monoclinic MoSeTe (Pm), nanosheet, 1 layer | PET-OMat-S (machine-learned potential) (remark: doubtful: it includes the strain energy of another functional's geometry) | formation energy per atom -0.43 eV per atom
SiGeO4 (I41md) | PBEsol | formation energy per atom -2.28 eV per atom
monoclinic Bi2S3Sb2Te3 (Cm) | r²SCAN+D4 (remark: doubtful: it includes the strain energy of another functional's geometry) | formation energy per atom -0.25 eV per atom
monoclinic Cd2GeLi4S8Sn (Pm) | PBE (remark: doubtful: it includes the strain energy of another functional's geometry) | formation energy per atom -0.85 eV per atom
trigonal ordered Cd0.5Hg0.5S (P3m1) | PW91 | formation energy per atom -0.49 eV per atom
HfZrPbSiO8 (I-4m2) | PBEsol | formation energy per atom -2.59 eV per atom
monoclinic ordered In0.125Ga0.375Al0.5 (Pm) | PBEsol | formation energy per atom 0.07 eV per atom
monoclinic Ge2Sn (C2/m) | PET-MAD-S 1.6 (machine-learned potential) | formation energy per atom 0.04 eV per atom
anatase HfO2 | r2SCAN (remark: doubtful: it includes the strain energy of another functional's geometry) | formation energy per atom -3.89 eV per atom; vs measured: HfO2 (phase not stated): formation enthalpy = -1140 kJ/mol, or -3.94 eV/atom (298 K)
CdTiPAs (R3m) | PET-OMat-S (machine-learned potential) | formation energy per atom -0.22 eV per atom
tetragonal AlAs8Ga5In2 (I-4m2) | r²SCAN+D3(BJ)-ATM | formation energy per atom -0.43 eV per atom
GeSb2SeTe3 (R3m) | LDA | formation energy per atom -0.14 eV per atom
monoclinic Ge2Pb2ScTa (C2) | r2SCAN (remark: doubtful: it includes the strain energy of another functional's geometry) | formation energy per atom 0.01 eV per atom
hexagonal AsKO3Zn4 (P-6m2) | MS2 (remark: doubtful: it includes the strain energy of another functional's geometry) | formation energy per atom -0.87 eV per atom
tetragonal La4PbSn2 (I-42d) | WC | formation energy per atom -0.73 eV per atom
monoclinic ordered PtTe0.5Se1.5 (P2/m) | LDA | formation energy per atom -0.30 eV per atom
Si4GeC3 (P-43m) | r2SCAN | formation energy per atom 0.16 eV per atom
triclinic As4GaIn5N2 (P1) | PBE | formation energy per atom -0.08 eV per atom
orthorhombic Ba2Sn (Pnma) | PBE | formation energy per atom -0.61 eV per atom
trigonal Al3NiRu2 (P-3m1) | r2SCAN (remark: doubtful: it includes the strain energy of another functional's geometry) | formation energy per atom -0.76 eV per atom
orthorhombic P2Zr (Pnma) | PBEsol | formation energy per atom -1.09 eV per atom
trigonal PtS2 (P-3m1) | PBE (remark: doubtful: it includes the strain energy of another functional's geometry) | formation energy per atom -0.40 eV per atom; vs measured: formation enthalpy = -26.4 kcal/mol (298 K)
monoclinic Co2HfNi2Si4Zr (C2/m) | PBEsol | formation energy per atom -0.84 eV per atom
sulvanite-type Cu3Se4V | PBE | formation energy per atom -0.49 eV per atom
rhombohedral PbSe2Sn (R-3m) | PBE (remark: doubtful: it includes the strain energy of another functional's geometry) | formation energy per atom -0.48 eV per atom
B2 TiZn (Pm-3m) | optB88-vdW | formation energy per atom -0.19 eV per atom
orthorhombic AgCs4NaS8Ta2 (F222) | MACE-MPA-0 (machine-learned potential) | formation energy per atom -1.17 eV per atom
NiAg3 (Pm-3m) | PBEsol | formation energy per atom 0.18 eV per atom
1T-CrTe2 (P-3m1), sheet, 1 layer | RPBE (remark: doubtful: it includes the strain energy of another functional's geometry) | formation energy per atom -0.22 eV per atom
monoclinic AgH8Li2N4Na (C2) | r2SCAN (remark: doubtful: it includes the strain energy of another functional's geometry) | formation energy per atom -0.34 eV per atom
monoclinic HfSi8TaZr6 (Pm) | MACE-MPA-0 (machine-learned potential) | formation energy per atom -0.87 eV per atom
NaLaHf2O6 (Imm2) | r2SCAN (remark: doubtful) | formation energy per atom -3.62 eV per atom